1. ZnCl2(C2H4) → ZnCl2 + C2H4 (gas phase): B2GP-PLYP-D3(BJ)//ωB97X-D3(BJ) (remark: not checked against measurements) dissociation energy at 0 K 0.34 eV
2. gas-phase dissociation GeH2(OMe)2 → GeH(OMe)2 + H: CCSD(T)//ωB97X-D3(BJ) (remark: not checked against measurements) dissociation energy at 0 K 3.59 eV